Calculated properties

| formula | space group | method | E_f [eV atom⁻¹] |
|---|---|---|---|
| In2HgO4 | Fd-3m | r2SCAN meta-GGA | -1.42 |